DFT results

Pd$_{3}$CuO$_{8}$ (C2/m) was studied in HSE, where its calculated layer band gap equals 1.06 eV.
Within r²SCAN, a neutral vacant tantalum site (Va$_\text{Ta}$) in Pt$_{3}$Ta$_{2}$S$_{8}$ (Pbam) (tantalum-rich environment) is found to have a unrelaxed formation energy of 8.08 eV and a change of net moment of 1 μB.